Calculated properties

MoZn$_3$Hg$_8$Te$_{12}$ (P1)
functional: r²SCAN+rVV10
E$_{form}$: -0.16 eV atom⁻¹

Zr$_5$Sb$_3$S (P6$_3$/mcm), (10$\bar{1}$2)-oriented surface
functional: r²SCAN+rVV10
vacuum work function: 3.62 eV

YScSe2 (R3m)
functional: r²SCAN+rVV10
shear modulus μ: 52 GPa
Young's modulus (Y): 130 GPa

Hf$_4$Sc$_3$NdO$_{14}$ (R$\bar{3}$m)
functional: r2SCAN meta-GGA
bulk modulus B$_0$: 182 GPa

Co$_2$La$_2$Ge$_2$C (C2/m)
functional: r2SCAN meta-GGA
bulk modulus B$_0$: 90 GPa

GaFeMn$_4$ (C2/m)
functional: r2SCAN meta-GGA
volume: 13.3 A^3/atom

SbTeS$_5$ (P1)
functional: derived from HSE06, and from the study of self-trapping (r²SCAN+rVV10, with the carrier's self-interaction removed), with any spin-orbit correction
calculated E$_g$ (incl. any SOC shift) − STH level depth: 1.57 eV

NiHf$_4$Si (P4/mcc), (211)-oriented surface
functional: r2SCAN meta-GGA
remark: on (211), O next to Hf, H to Hf and Ni
r2SCAN dissociative adsorption energy of H$_2$O (adjacent fragments): -3.39 eV

LiSr2NiN2 (P42/mnm)
functional: r2SCAN meta-GGA
remark: with most of the surface rearranged
Wulff-averaged surface energy: 0.74 J m-2
particle elongation (Gibbs–Wulff construction): 1.03
E$_{form}$ (5 nm NP): -0.517 eV atom⁻¹

MgNa$_2$Br$_2$Cl$_2$ (Cmmm)
functional: r²SCAN+rVV10
E$_{form}$: -1.97 eV atom⁻¹

V$_2$SiO$_5$ (I4$_1$/amd)
functional: r²SCANh
calculated band gap: 2.16 eV

WSn$_2$O$_5$ (P2$_1$/c)
functional: r²SCAN, with faces that a learned potential relaxed and DFT didn't
E$_{form}$ of a 5 nm particle from MLFF-relaxed slabs not re-relaxed in DFT: -1.818 eV atom⁻¹

Nb$_{21}$S$_8$ (I4/m), (100)-oriented surface
functional: r2SCAN meta-GGA
surface energy per unit area: 1.83 J m-2

TeSeO$_4$ (Ima2), (110)-oriented surface
functional: r2SCAN meta-GGA
surface energy per unit area: 0.33 J m-2

Cu$_7$LiP$_8$N$_{16}$ (I$\bar{4}$)
functional: B3LYP
calculated band gap: 3.93 eV

HgAg$_2$GeSeS$_3$ (Pc)
functional: HSE06 hybrid DFT
calculated band gap: 1.44 eV